First-principles data

crystal & symmetry & case & theory & remark & result \\
\hline
tetragonal AuGaGeSe₄ & I-4 & - & r2SCANh & - & theoretical Eg 1.64 eV \\
cubic ScPtCuSn & F-43m & - & PBEsol & - & bulk modulus 140 GPa \\
Li2TeF6 & P-31m & P-31m order with 67% unlike pairs & HSE06 & - & length of lattice vector a 5.044 Å; unit-cell parameter c 4.719 Å; mass density 4.080 g/cm3; mean nearest-neighbor separation 2.034 Å \\
rhombohedral carbonyl sulphide (COS) & R3m & external pressure of 2 GPa & HSE06+D3 & - & theoretical minimum direct band gap 6.013 eV \\
Cs2InH5 & P4/mmm & - & PBEsol & - & theoretical minimum direct band gap 1.942 eV \\
hexagonal CsSrSb & P6₃/mmc & - & PBEsol & - & formation energy per atom -0.72 eV/atom \\
tetragonal PtAl₄Pb & P4/mmm & - & PET-OMat-S (machine-learned potential) & doubtful: it relaxed to a cell whose proportions differ from the given one's by over 8% & formation energy per atom -0.28 eV/atom \\
tetragonal hafnium(IV) silicate (HfSiO₄) & I4₁/amd & uniaxial [001] strain of +1% & r2SCAN & - & strain energy per atom 1.239 meV per atom; uniaxial stress σ (positive in tension) 3.957 GPa \\
trigonal In₈P₄As₃Sb & P3m1 & - & MACE-MPA-0 (machine-learned potential) & without LO-TO splitting & maximum zone-center phonon frequency (no LO-TO splitting) 321 cm^-1 \\
monoclinic C₃H₃BrN₂S₃ & P2₁/m & -1% isotropic strain within the (001) plane & rVV10 & - & volume per atom 15.7 Å3/atom \\
orthorhombic Hf₆CrOsRu₄ & Immm & - & PBEsol & - & formation energy per atom -0.59 eV/atom \\
rhombohedral Mg₂AsBiO₆ & R3 & - & PBEsol & - & bulk modulus 140 GPa \\